First-principles data

According to r²SCAN, LaF3 in Fm-3m has a crystallographic density D_x of 6.61 g/cm^3, a decomposition energy (negative if stable) of 146 meV per atom and a cohesive energy per atom of 6.00 eV/atom. Experiment gives LaF3 (P-3c1) a density of 5.94 g/cm³ (given as specific gravity) and a cohesive energy of 6.13 eV per atom (heats of formation).